Simulation summary

[r²SCAN molecular dynamics] bare InAs(110), recoil ejection of As from the surface, kick along the outward normal to the As atom, which has 3 As-In bonds to the surface and is outermost, 1.57 nm² cell at 0 K (remark: not checked against measurements): estimated outward kinetic energy of the ejected As atom after a recoil of 6.863 eV = 0.58 eV, estimated outward kinetic energy of the ejected As atom after a recoil of 7.364 eV = 1.31 eV